{"formula": "low-density amorphous InGaZnO4 (5.24 g/cm³)", "case": "O atom (neighbours Zn at 2.08 Å (which has 4 O), In at 2.16 Å (5 O), In at 2.17 Å (3 O), In at 2.28 Å (6 O); 3.81 Å from the defect) at an O vacancy holding one H (charge -1; as H on metal; the missing O was bonded to 2 In, 1 Ga and 1 Zn; nearest metals Zn at 1.8 Å, Ga at 1.9 Å, In at 2.0 Å, In at 2.6 Å and In at 3.8 Å)", "xc": "DFT (r2SCAN)", "remark": "such values missed their lab check; a learned potential made the glass; it may ionize in a larger cell; metals trap two of the electrons, and in HSE06 such forms are almost never as stable as charge +1", "¹⁷O NMR quadrupolar coupling parameter C_Q [MHz]": -2.61, "asymmetry ηQ of the quadrupole coupling tensor": 0.81}
{"formula": "Si (silicon)", "case": "carbon–oxygen complex (C_Si–O_i), charge 0, Cs symmetry, local vibrational mode: the 3rd highest of 5", "xc": "DFT (r2SCAN)", "harmonic frequency [cm^-1]": 628, "vibrational wavenumber in the harmonic approximation using a cell with 64 sites and a single k point [cm^-1]": 612, "vibrational frequency in the harmonic approximation with the defect's C labelled as ¹³C rather than ¹²C [cm^-1]": 614, "harmonic LVM frequency ω with one ³⁰Si instead of ²⁸Si at a distance of 1.61 Å from the defect O atom [cm^-1]": 625}
{"formula": "electron-impact ion-pair formation from gas-phase AlH3(C2H4) producing AlH3⁻ and C2H4⁺", "xc": "PBE0-D3(BJ)//ωB97X-D3(BJ)", "remark": "not checked against measurements", "thermochemical onset at 0 K [eV]": 10.22}
{"formula": "(-212) TB in monoclinic HfO2", "xc": "DFT (r2SCAN)", "remark": "not checked against measurements; may depend on the cell's size", "work of separation relative to the crystal's relaxed free surfaces [J/m^2]": 1.90}
{"formula": "methylated amorphous SiO2 with 2.8 × 10¹⁴ Si-CH3/cm² and 1.4 × 10¹⁴ OH/cm² (SiOCH model)", "case": "reaction O-H* + RuO4 → O-RuO3(OH)*, 1.45 nm² supercell, gas pressure 10 Pa", "xc": "transition-state theory on ωB97M-V//r²SCAN+rVV10", "remark": "r2SCAN+rVV10 missed its lab check on sticking probabilities; a lower, reacted state exists; one patch of a glass that a learned potential made; the slab may have a lower form; with estimated vibrations", "log k (base 10, k in s⁻¹) for the surface reaction from the adsorbed state at 250 °C": -2.6}
{"formula": "RuF* → Ru* + F* on N-precovered Ru(0001) (5.9 N/nm²)", "case": "supercell area of 1.02 nm²", "xc": "RPBE//rev-vdW-DF2", "remark": "the layer rearranges into a higher form than its reference, and a lower one may exist", "barrier height from the adsorbed reactant to the transition state [eV]": 1.20, "ETS − E(separately adsorbed products) [eV]": 0.31, "transition-state destabilization relative to the clean surface, both energies referenced to the gas (positive = less stable) [eV]": 0.51}
{"formula": "gaseous LaMe3", "case": "name: trimethyllanthanum", "xc": "B2GP-PLYP-D3(BJ)//ωB97X-D3(BJ)", "remark": "not checked against measurements", "ionisation energy (vertical) [eV]": 8.10, "AIE [eV]": 7.23, "vertical EA [eV]": 0.64, "EA_ad [eV]": 0.69, "first VDE of the corresponding monoanion [eV]": 0.74}
{"formula": "Σ21 (541)[-111] symmetric tilt grain boundary in fcc Au", "xc": "PBEsol with spin–orbit coupling + Landauer transport", "remark": "the same calculation in r2SCAN missed its lab check; may depend on the cell's size", "RA [fΩ m²]": 0.151, "mean reflection coefficient for electrons [%]": 11.9, "Landauer conductance per unit area [×10¹⁵ S/m²]": 0.7837}